Simulation summary

With r2SCAN+rVV10, we obtain for the reaction O-[C3H9Si]* + TiI4 → O-TiI3* + [C3H9Si]I at a full inhibitor layer of (dimethylamino)trimethylsilane (bound by SiMe3(NMe2) + H* → SiC3H9* + C2H7N; 0.7 per nm²) on methylated amorphous SiO2 with 2.8 Si-CH3/nm² and 1.4 OH/nm² (model of SiOCH) (1.45 nm² cell) (remark: one patch of a glass that a learned potential made; the slab may have a lower form) a d_TS(Si–I), reacting atoms of 3.02 angstrom, a d_TS(Ti–O), reacting atoms of 2.02 angstrom, a d_TS(Si–O), reacting atoms of 2.21 angstrom and a d_TS(Ti–I), reacting atoms of 2.76 angstrom.